| Compound | Space group | System | Theory | Remark | Result |
|---|---|---|---|---|---|
| Ni6Ge2Si | P-62m | - | DFT-PBEsol | without LO-TO splitting | highest Γ-point phonon frequency 401 cm⁻¹ |
| Sr2HfO4 | Pbam | +3% equibiaxial strain in (001), other strain components zero | DFT-HSE06 | - | average nearest-neighbor distance ⟨d_NN⟩ 2.235 Å; minimum first-shell distance around O 2.088 Å; longest O bond length in the first coordination shell 2.174 Å |